Calculated properties

| formula | case | theory | remark | Mg 2p3/2 BE shift from the substrate signal [eV] |
|---|---|---|---|---|
| bare MgO (100) substrate | surface Mg atom (bonded to 5 O, and to N of the adsorbate; 0.1 Å above the adsorbate-free surface's top heavy atom; one of 2 alike) beside intact adsorbed SiH2(NEt2)2, coverage 0.57 per nm² | HSE06 ΔSCF on r²SCAN+rVV10 geometries | its lab check passed, but had no case like this | 0.62 |